Computed values

formula & symmetry & system & method & result \\
\hline
ZrNb$_3$C$_4$ & Pm$\bar{3}$m, no. 221 & - & r2SCAN meta-GGA & density of states N(E) averaged over approximately E$_F$ ± 0.2 eV 0.325 states/eV per atom \\
AuGeBi & P3m1 & - & r2SCAN-L & density of states N(E) averaged over approximately E$_F$ ± 0.2 eV 0.500 states/eV per atom; mean Fermi speed 10.73 10⁵ m/s \\
Ta$_6$O & C2/m, no. 12 & (001) biaxial strain, ε = +2.4% & DFT (PBEsol) & density of states N(E) averaged over approximately E$_F$ ± 0.2 eV 0.507 states/eV per atom; elastic strain energy 18.21 meV atom⁻¹; average in-plane stress (tensile positive) 7.500 GPa \\
orthorhombic NiGe & Pnma & +0.8% biaxial strain in the (010) plane & AM05 & density of states N(E) averaged over approximately E$_F$ ± 0.2 eV 0.304 states/eV per atom; elastic strain energy 0.446 meV atom⁻¹; average in-plane stress (tensile positive) 0.694 GPa \\
TaPdSi & P$\bar{6}$2m, no. 189 & constrained to the ZrPdSi lattice & r2SCAN+rVV10 & density of states N(E) averaged over approximately E$_F$ ± 0.2 eV 0.814 states/eV per atom \\
La$_3$PS$_2$ & Immm, no. 71 & constrained to the Y$_3$PS$_2$ lattice & MS1 & density of states N(E) averaged over approximately E$_F$ ± 0.2 eV 0.344 states/eV per atom \\
MgScTi & P3m1, no. 156 & - & r2SCAN meta-GGA & density of states N(E) averaged over approximately E$_F$ ± 0.2 eV 0.977 states/eV per atom; mean Fermi speed 1.670 10⁵ m/s; intraband plasma frequency ω$_p$ (isotropic average) 2.104 eV; unscreened plasma energy in the basal plane 2.416 eV; intraband plasma energy for polarisation parallel to the c axis 1.270 eV; orientation-averaged ρλ product 23.22 10⁻¹⁶ Ω m² \\
Zn$_2$Si & Fm$\bar{3}$m, no. 225 & - & r2SCAN+D3(BJ) & density of states N(E) averaged over approximately E$_F$ ± 0.2 eV 0.188 states/eV per atom; mean Fermi speed 10.15 10⁵ m/s \\
Co2AlGe & P4/mmm & on the lattice of Co2AlSi & LAK & density of states N(E) averaged over approximately E$_F$ ± 0.2 eV 0.241 states/eV per atom; mean Fermi speed 7.149 10⁵ m/s; spin polarization near E$_F$ 42.66 %; highest spin magnetic moment among all atomic sites 0.782 μB \\
La2NiAg & R3m & - & r2SCAN meta-GGA & density of states N(E) averaged over approximately E$_F$ ± 0.2 eV 0.806 states/eV per atom; mean Fermi speed 3.068 10⁵ m/s \\
Zr$_2$Al & I4/mcm, no. 140 & - & r2SCAN+rVV10 & density of states N(E) averaged over approximately E$_F$ ± 0.2 eV 1.031 states/eV per atom \\
HfAuCuAl & F$\bar{4}$3m, no. 216 & constrained to the HfIrCuAl lattice & HSE06 hybrid DFT & density of states N(E) averaged over approximately E$_F$ ± 0.2 eV 0.262 states/eV per atom; mean Fermi speed 8.602 10⁵ m/s \\
TaGa$_2$Al$_3$ & P$\bar{4}$m2, no. 115 & constrained to the HfGa$_2$Al$_3$ lattice & HISS & density of states N(E) averaged over approximately E$_F$ ± 0.2 eV 0.382 states/eV per atom \\
Sr2Cd2SiGe & P4mm & - & optPBE-vdW & density of states N(E) averaged over approximately E$_F$ ± 0.2 eV 0.215 states/eV per atom \\
Hf$_2$Ir & I4/mcm, no. 140 & - & r2SCAN meta-GGA & density of states N(E) averaged over approximately E$_F$ ± 0.2 eV 0.825 states/eV per atom; intraband plasma frequency ω$_p$ (isotropic average) 3.535 eV; unscreened plasma energy in the basal plane 3.721 eV; intraband plasma energy for polarisation parallel to the c axis 3.128 eV; orientation-averaged ρλ product 14.33 10⁻¹⁶ Ω m²; in-plane ρλ product 13.38 10⁻¹⁶ Ω m² \\
CaLaCuGa & F$\bar{4}$3m, no. 216 & - & vdW-DF-C09 & density of states N(E) averaged over approximately E$_F$ ± 0.2 eV 0.655 states/eV per atom; mean Fermi speed 4.594 10⁵ m/s; Voigt–Reuss–Hill shear modulus 28.94 GPa; VRH Young's modulus 74.31 GPa; stiffness matrix element C11 82.58 GPa; stiffness matrix element C12 44.65 GPa \\